{"compound": "Sc₂V₂GeSi", "space_group": "P4mm", "system": "-2% axial strain in the [100] direction", "method": "DFT-PBE", "magnetic moment [μB per atom]": 0.13}
{"compound": "MnNi4", "space_group": "I4/mmm", "method": "LAK", "magnetic moment [μB per atom]": 1.34, "experiment": "Ni0.8Mn0.2 (alloy): saturation moment per atom = 0.43 μB (96 K, at elevated temperature, not extrapolated to 0 K, magnetization)"}
{"compound": "VRh₂Sn", "space_group": "I4/mmm", "system": "-0.5% (001) biaxial strain", "method": "SCAN", "magnetic moment [μB per atom]": 0.43}
{"compound": "Mn3Fe3Ni2", "space_group": "P4mm", "method": "DFT (LDA)", "magnetic moment [μB per atom]": 0.60}
{"compound": "NaNiTe2", "space_group": "C2/c", "method": "WC", "magnetic moment [μB per atom]": 0.08}
{"compound": "CoTa₂", "space_group": "Fm3̄m", "system": "with the lattice vectors of CoCu₂", "method": "SCAN", "magnetic moment [μB per atom]": 0.32}
{"compound": "FeIn₂", "space_group": "Fmmm", "system": "with the lattice vectors of FeSn₂", "method": "LDA (VWN)", "magnetic moment [μB per atom]": 0.00}
{"compound": "CrCl₃ (chromium trichloride)", "system": "2D form", "method": "revPBE", "magnetic moment [μB per atom]": 0.75}
{"compound": "Sr2NbVO7", "space_group": "Cmc21", "method": "DFT-r2SCAN", "magnetic moment [μB per atom]": 0.00}
{"compound": "monoclinic nickel(II) tungstate", "system": "magnetic moments reversed on every other (100) plane", "method": "DFT-PBE", "magnetic moment [μB per atom]": 0.00}
{"compound": "LiMn₂Se₄", "space_group": "Fd3̄m", "method": "DFT-HSE06", "magnetic moment [μB per atom]": 1.00}
{"compound": "AgCoO₂ (silver cobaltite)", "space_group": "P4/mmm", "method": "SCAN", "remark": "not the ground state", "magnetic moment [μB per atom]": 0.78}
{"compound": "CrFe2Al", "space_group": "Fm-3m", "method": "DFT-PBE", "magnetic moment [μB per atom]": 0.24, "experiment": "saturation moment per atom = 0.417 μB (L21, 4.2 K)"}
{"compound": "CoNi₂Cu₃", "space_group": "Cm", "method": "vdW-DF-C09", "magnetic moment [μB per atom]": 0.39}
{"compound": "Bh CoPt", "space_group": "P6̄m2", "system": "with the lattice vectors of CoAg", "method": "DFT-PBEsol", "magnetic moment [μB per atom]": 1.10, "experiment": "unstrained CoPt (tetragonal, P4/mmm): saturation moment per atom = 1.18 μB (low temperature)"}
{"compound": "Sr₂BiCrO₅", "space_group": "Ima2", "method": "PBE+U", "magnetic moment [μB per atom]": 0.33}